First-principles data

the gas-phase ion-pair formation e⁻ + GeH2(NCMe) → GeH2⁻ + MeCN⁺ + e⁻, NCMe: acetonitrile
functional: B2GP-PLYP-D3(BJ)//ωB97X-D3(BJ)
remark: not checked against measurements
thermochemical threshold E<sub>th</sub>(0 K): 11.75 eV

gas-phase dissociative electron attachment e⁻ + RuCpMe → RuCp + CH3⁻
functional: B2GP-PLYP-D3(BJ)//ωB97X-D3(BJ)
remark: not checked against measurements
thermochemical threshold E<sub>th</sub>(0 K): 3.01 eV

gas-phase dissociative ionization e⁻ + Si(allyl)H3 → SiH3⁺ + allyl + 2 e⁻
functional: ωB97M-V//ωB97X-D3(BJ)
remark: not checked against measurements
thermochemical threshold E<sub>th</sub>(0 K): 11.07 eV

HONH + H⁺ + 2e⁻ channel in the electron ionization of gas-phase NH<sub>2</sub>OH, parent molecule: hydroxylamine
functional: ωB97M-V//ωB97X-D3(BJ)
thermochemical threshold E<sub>th</sub>(0 K): 17.01 eV

gas-phase electron–MoO<sub>2</sub>S collision process yielding the MoOS⁺ fragment ion, a neutral O atom and 2 free electrons
functional: PBE0-D3(BJ)//ωB97X-D3(BJ)
remark: not checked against measurements
thermochemical threshold E<sub>th</sub>(0 K): 14.00 eV

the gas-phase dissociative ionization e⁻ + BCl3(thf) → BCl3 + THF⁺ + 2 e⁻, thf: tetrahydrofuran
functional: ωB97M-V//ωB97X-D3(BJ)
remark: not checked against measurements
thermochemical threshold E<sub>th</sub>(0 K): 10.00 eV

SH⁺ + AlH<sub>2</sub> + 2e⁻ fragmentation channel of gas-phase AlH<sub>2</sub>(SH) under electron impact
functional: r2SCAN-D4//ωB97X-D3(BJ)
remark: not checked against measurements
thermochemical threshold E<sub>th</sub>(0 K): 14.37 eV

gas-phase ion-pair formation e⁻ + IrMeCl3 → IrCl3⁻ + CH3⁺ + e⁻
functional: ωB97M-V//ωB97X-D3(BJ)
remark: not checked against measurements; a ground state's spin is unsure
thermochemical threshold E<sub>th</sub>(0 K): 8.42 eV